Simulation summary

formula & symmetry & system & method & remark & result & lab value \\
\hline
Ti2CN & Pmm2 & O substituting for C, 12.5% O & DFT-r2SCAN & doubtful & density of states within about 0.4 eV of the Fermi energy 0.619 states/eV per atom & - \\
Ga3Sn intermetallic & Cm, no. 8 & cadmium-on-gallium substitution (site 1 of 3), 1 of 24 replaced & DFT-PBEsol & - & substitutional energy 0.16 eV & - \\
Ga2Te2ClI & P2/m, no. 10 & - & PET-MAD-S 1.6+D3(BJ) (machine-learned potential) & - & formation energy per atom -0.75 eV per atom & - \\
cuprite cuprous oxide & - & - & DFT-PBEsol & - & lattice constant a 4.225 Å; crystal density 6.303 g/cm^3; ⟨dNN⟩ 1.829 Å; minimum nearest-neighbour distance 1.829 Å & a = 4.27 Å (cuprite), density 6.14 g/cm³ (cuprite, 298 K, specific gravity) \\